{"compound": "PdCu2Ag6", "space_group": "#71", "method": "N12", "formation energy [eV/atom]": 0.01}
{"compound": "Na3AuO2", "space_group": "#136", "system": "manganese at the gold position, substitution level 1/8", "method": "DFT-PBEsol", "net spin moment of the cell [μB]": 4, "largest spin moment on one atom [μB]": 3.298}
{"compound": "Cd4HgZn3Se8", "space_group": "P3m1", "system": "S substituting for Se (site 4 of 8), 1 in 24", "method": "DSH", "computed widest gap near the Fermi level [eV]": 1.501, "computed gap between filled and empty levels [eV]": 1.501}
{"compound": "InGaAlSb3", "space_group": "#6", "system": "zinc at the aluminum position (site 2 of 2), substitution level 1/4", "method": "r²SCAN+rVV10", "substitution energy [eV]": 0.52}
{"compound": "Y3AuZn2", "space_group": "#164", "method": "DFT-r2SCAN", "lattice constant a [Å]": 5.049, "lattice constant c [Å]": 6.191}
{"compound": "MoNi3", "space_group": "#194", "system": "neutral nickel vacancy, calculated in a cell of 24 atoms", "method": "DFT-HSE06", "density of states within about 0.4 eV of the Fermi level [states/eV per atom]": 0.643}
{"compound": "Cd2Al7GeAs8S2", "space_group": "#8", "system": "dopants on mutually distant sites", "method": "DFT-PBEsol", "largest spin moment on one atom [μB]": 0.022}
{"compound": "Al2BiSbO8", "space_group": "Cmmm", "system": "Ga substituting for Al, 1 in 4", "method": "DFT-HSE06", "remark": "doubtful", "computed widest gap near the Fermi level [eV]": 1.984}
{"compound": "LaNi3Zn2", "space_group": "#63", "method": "DFT-PBEsol", "elastic Debye temperature [K]": 285.0}
{"compound": "Sr2GeO4 (strontium orthogermanate)", "space_group": "#11", "system": "(100) slab, 10.8 Å thick film", "method": "AM05", "electron affinity [eV]": 1.77}
{"compound": "Hf3Si2(101) surface", "space_group": "#127", "system": "6.4 Å thick film", "method": "rev-vdW-DF2", "remark": "doubtful: it includes the strain energy of another functional's geometry", "surface energy [J/m2]": 2.65}
{"compound": "SrCa2Zn2Ga2(11-20) surface", "space_group": "#166", "system": "9.0 Å thick film", "method": "HSE12", "remark": "doubtful: it includes the strain energy of another functional's geometry", "surface energy [J/m2]": 0.85}